Task: estimate the r²SCAN+rVV10 result for a surface Zn atom (bonded to 4 O; 1.3 Å below the adsorbate-free surface's top heavy atom; one of 2 alike) beside intact adsorbed BF3 on hydroxylated wurtzite ZnO(0001) (5.6 bridging OH/nm²) (adsorbed at a surface density of 0.92 × 10¹⁴ per cm²) (remark: the slab has an unscreened polarization field; a bond of the surface opens).
Answer: minimum Zn–O bond length 1.98 angstrom and maximum Zn–O bond length 2.00 angstrom